Simulation summary

| crystal | case | theory | remark | result |
|---|---|---|---|---|
| β-Si3N4(0001) with 6.0 OH and 6.0 NH per nm², carrying the product of O-H* + Ru(cymene)(chd) → O-Ru(cymene)(chd·H)* | reaction Ru(cymene)(chd·H)* + H2 → RuH(cymene)(chd·H)* + H* (with that H on an atom that held the fragment), 1.50 nm² cell | r²SCAN+rVV10 | the slab has a lower form | H–O separation at the saddle point for the bond that forms 1.83 Å; Ru–H separation at the saddle point for the bond that forms 2.18 Å; H-H separation in the transition state, bond broken in the reaction 0.78 Å; lower limit of the transition-state imaginary frequency 341 cm-1 |
| O-MoO2(acac)*-modified a-Ta2O5 (4.7 OH per square nanometre), the chemisorbed product of O-H* + MoO2(acac)2 → O-MoO2(acac)* + Hacac | reaction MoO2(acac)* + H2 → MoHO(OH)(acac)*, 1.27 nm² cell | r²SCAN+rVV10 | one patch of a glass that a learned potential made; the precursor's own reaction is doubtful; the reference surface relaxed to a lower form; the slab has a lower form | H–O separation at the saddle point for the bond that forms 1.18 Å; Mo–H separation at the saddle point for the bond that forms 1.96 Å; H-H separation in the transition state, bond broken in the reaction 1.13 Å; lower limit of the transition-state imaginary frequency 1437 cm-1 |
| amorphous MoO3 with 4.1 OH per nm² (a model of molybdenum's native oxide), carrying the product of Mo(MeCp)(CO)2(NO) → Mo(MeCp)(CO)(NO)* + CO | reaction Mo(MeCp)(CO)(NO)* + H2 → MoH(MeCp)(CO)(NO)* + H* (with that H on an atom that held the fragment, with further changes of bonds), 1.46 nm² cell | r²SCAN+rVV10 | one patch of a glass that a learned potential made; the precursor's own reaction is doubtful | H–O separation at the saddle point for the bond that forms 1.46 Å; Mo–H separation at the saddle point for the bond that forms 1.91 Å; H-H separation in the transition state, bond broken in the reaction 0.87 Å; lower limit of the transition-state imaginary frequency 466 cm-1; zero-point energy difference between the transition state and the separated reactants 0.12 eV |
| Si(100)(2×1) saturated with one OH/H pair per dimer (all OH on one side of the row) | reaction O-H* + Hf(MeCp)2Me(OMe) → O-Hf(MeCp)2Me* + MeOH (Hf(MeCp)2Me(OMe) = methoxo(methyl)bis(methylcyclopentadienyl)hafnium), 1.18 nm² cell | r²SCAN+rVV10 | - | H–O separation at the saddle point for the bond that forms 1.26 Å; Hf–O separation at the saddle point for the bond that forms 2.28 Å; dTS(O–H) of the bond cleaved in the reaction 1.13 Å; dTS(Hf–O) of the bond cleaved in the reaction 2.32 Å; lower limit of the transition-state imaginary frequency 270 cm-1; zero-point energy difference between the transition state and the separated reactants 0.02 eV |
| OH-terminated amorphous HfO2 (6.7 OH nm⁻²) | reaction C4H11O3Si* + H* → Si(nBu)(OH)3 at a full inhibitor layer of butyltrihydroxysilane (bound by Si(nBu)(OH)3 + OH* → SiC4H11O3* + H2O; 4.2 per nm²), 1.19 nm² cell | r²SCAN+rVV10 | one patch of a glass that a learned potential made; the reference surface relaxed to a lower form | H–O separation at the saddle point for the bond that forms 1.11 Å; dTS(O–H) of the bond cleaved in the reaction 1.39 Å; shorter of the two scissile oxygen–hafnium bond distances at the transition state 2.21 Å; oxygen–hafnium distance in the transition state for the longer of the two such bonds broken in the reaction 2.31 Å; lower limit of the transition-state imaginary frequency 591 cm-1; zero-point vibrational energy correction to the reaction barrier -0.14 eV |
| amorphous WO3 with 4.1 OH per nm² (a model of tungsten's native oxide), carrying the product of O-H* + Ru(EtCp)(dmpd) → O-Ru(EtCp)* + Hdmpd | reaction Ru(EtCp)* + H2 → RuH(EtCp)* + H* (with that H on an atom that held the fragment), 1.46 nm² cell | r²SCAN+rVV10 | one patch of a glass that a learned potential made; the precursor's own reaction is doubtful; the reference surface relaxed to a lower form | H–O separation at the saddle point for the bond that forms 1.09 Å; Ru–H separation at the saddle point for the bond that forms 1.69 Å; H-H separation in the transition state, bond broken in the reaction 1.29 Å; lower limit of the transition-state imaginary frequency 611 cm-1 |
| Cu(111) (clean surface) | reaction C4H7O2* + H2 → nPrCOOH + H* at a full inhibitor layer of butanoic acid (bound by nPrCOOH → C4H7O2* + ½ H2; 6.1 per nm²), 1.48 nm² cell | r²SCAN+rVV10 | - | H–O separation at the saddle point for the bond that forms 1.33 Å; H-H separation in the transition state, bond broken in the reaction 0.96 Å; shorter of the two scissile oxygen–copper bond distances at the transition state 2.01 Å; oxygen–copper distance in the transition state for the longer of the two such bonds broken in the reaction 3.00 Å; lower limit of the transition-state imaginary frequency 731 cm-1; zero-point energy difference between the transition state and the separated reactants 0.06 eV |
| Ru(0001) (clean surface) | reaction C4H7O2* + H2 → nPrCOOH + H* at a full inhibitor layer of butanoic acid (bound by nPrCOOH → C4H7O2* + ½ H2; 6.3 per nm²), 1.57 nm² cell | r²SCAN+rVV10 | - | H–O separation at the saddle point for the bond that forms 1.13 Å; H-H separation in the transition state, bond broken in the reaction 1.18 Å; shorter of the two scissile oxygen–ruthenium bond distances at the transition state 2.12 Å; oxygen–ruthenium distance in the transition state for the longer of the two such bonds broken in the reaction 2.18 Å; lower limit of the transition-state imaginary frequency 901 cm-1; zero-point energy difference between the transition state and the separated reactants 0.07 eV |
| disordered RuO2 layer on Ru(0001), with 3.8 OH per nm² (a model of ruthenium's native oxide), carrying the product of O-H* + RuO4 → O-RuO3(OH)* | reaction RuO3(OH)* + H2 → RuHO2(OH)2*, 1.57 nm² cell | r²SCAN+rVV10 | one patch of a glass that a learned potential made; the reference surface relaxed to a lower form; the surface rearranged as it relaxed | H–O separation at the saddle point for the bond that forms 1.29 Å; Ru–H separation at the saddle point for the bond that forms 1.86 Å; H-H separation in the transition state, bond broken in the reaction 0.93 Å; lower limit of the transition-state imaginary frequency 1275 cm-1 |
| amorphous Si2N2O with surface coverages of 1.7 nm⁻² for NH2, 3.4 nm⁻² for OH and 3.4 nm⁻² for NH | reaction O-H* + Hf(OtBu)4 → O-Hf(OtBu)3* + tBuOH (Hf(OtBu)4 = tetrakis(tert-butoxo)hafnium), 1.18 nm² cell | r²SCAN+rVV10 | crowded by its periodic images; one patch of a glass that a learned potential made; the slab has a lower form | H–O separation at the saddle point for the bond that forms 1.22 Å; Hf–O separation at the saddle point for the bond that forms 2.32 Å; dTS(O–H) of the bond cleaved in the reaction 1.20 Å; dTS(Hf–O) of the bond cleaved in the reaction 2.14 Å; lower limit of the transition-state imaginary frequency 708 cm-1; zero-point energy difference between the transition state and the separated reactants 0.01 eV |
| methylated amorphous SiO2 (a model of SiOCH), with 2.8 Si-CH3 and 1.4 OH per nm² | reaction C4H11O3Si* + H2 → Si(nBu)(OH)3 + H* at a full inhibitor layer of butyltrihydroxysilane (bound by Si(nBu)(OH)3 → SiC4H11O3* + H*; 2.8 per nm²), 1.45 nm² cell | r²SCAN+rVV10 | one patch of a glass that a learned potential made; the slab may have a lower form | H–O separation at the saddle point for the bond that forms 1.10 Å; H–Si separation at the saddle point for the bond that forms 1.82 Å; H-H separation in the transition state, bond broken in the reaction 1.19 Å; dTS(O–Si) of the bond cleaved in the reaction 1.78 Å; lower limit of the transition-state imaginary frequency 1031 cm-1; zero-point energy difference between the transition state and the separated reactants 0.10 eV |
| bare W(110) | reaction C8H18O3P* + H2O → OctPO3H2 + OH* at a full inhibitor layer of octylphosphonic acid (bound by OctPO3H2 → PC8H18O3* + ½ H2; 5.4 per nm²), 1.48 nm² cell | r²SCAN+rVV10 | - | H–O separation at the saddle point for the bond that forms 1.35 Å; dTS(O–H) of the bond cleaved in the reaction 1.06 Å; lower limit of the transition-state imaginary frequency 96 cm-1 |
| TiN(111) with a full monolayer of O at the next-layer N lattice sites and 1/3 ML H bonded to O | reaction Ru(PhEt)(Et-chd) → C16H21Ru* + H* (by C-H scission; Ru(PhEt)(Et-chd) = (1-ethyl-1,4-cyclohexadiene)(ethylbenzene)ruthenium), 0.93 nm² cell | r²SCAN+rVV10 | crowded by its periodic images | H–O separation at the saddle point for the bond that forms 0.97 Å; C–O separation at the saddle point for the bond that forms 1.93 Å; dTS(C–H) of the bond cleaved in the reaction 2.75 Å; lower limit of the transition-state imaginary frequency 428 cm-1 |
| rutile SnO2(110) bearing 4.7 on-top (terminal) OH and 4.7 bridging OH per square nanometre | reaction O-H* + RuO4 → O-RuO3(OH)*, 1.29 nm² cell | r²SCAN+rVV10 | sensitive to the slab's thickness | H–O separation at the saddle point for the bond that forms 1.02 Å; Ru–O separation at the saddle point for the bond that forms 2.19 Å; dTS(O–H) of the bond cleaved in the reaction 1.58 Å; lower limit of the transition-state imaginary frequency 46 cm-1; zero-point energy difference between the transition state and the separated reactants 0.01 eV |
| GaN(0001) with a mixed 3:1 OH:H2O termination, one group on every top Ga atom | reaction MoF6 → MoF5* + F*, 1.05 nm² cell | r²SCAN+rVV10 | other bonds change too; the polar slab has an unscreened field; the saddle may be that of another motion; the slab has a lower form | dTS(H–O) of the bond cleaved in the reaction 1.03 Å; lower limit of the transition-state imaginary frequency 45 cm-1 |
| product state of O-H* + Ru(C6H6)(chd) → O-Ru(C6H6)(chd·H)* on a-TiO2 at 4.1 OH nm⁻² | reaction Ru(C6H6)(chd·H)* + H2 → RuH(C6H6)(chd·H)* + H* (with that H on an atom that held the fragment), 1.46 nm² cell | r²SCAN+rVV10 | one patch of a glass that a learned potential made | H–O separation at the saddle point for the bond that forms 2.00 Å; Ru–H separation at the saddle point for the bond that forms 2.36 Å; H-H separation in the transition state, bond broken in the reaction 0.76 Å; lower limit of the transition-state imaginary frequency 301 cm-1 |
| 4H-SiC(0001), with one OH on each top Si atom | reaction O-H* + Hf(OtBu)4 → O-Hf(OtBu)3* + tBuOH (Hf(OtBu)4 = tetrakis(tert-butoxo)hafnium), 1.80 nm² cell | r²SCAN+rVV10 | on the hexagonally stacked one of this polytype's two terraces | H–O separation at the saddle point for the bond that forms 1.41 Å; Hf–O separation at the saddle point for the bond that forms 2.27 Å; dTS(O–H) of the bond cleaved in the reaction 1.07 Å; dTS(Hf–O) of the bond cleaved in the reaction 2.12 Å; lower limit of the transition-state imaginary frequency 66 cm-1; zero-point energy difference between the transition state and the separated reactants 0.02 eV |